First-principles data

At the LDA level, 24R-SiC (uniaxial strain ∥ [0001]: +1.5%) shows a lattice constant a of 3.063 Å, a c-axis length of 61.08 Å, a ρ of 3.219 g/cm^3, a mean NN distance of 1.882 Å, a shortest Si–neighbor distance in the first coordination shell of 1.881 Å and a longest Si–neighbour distance in the first coordination sphere of 1.907 Å. As measured, unstrained SiC (27R, R3m) has a = 3.08, c = 68 Å. As measured, unstrained SiC (phase not stated) has a density of 3.18 g/cm³ (ceramic, sintered).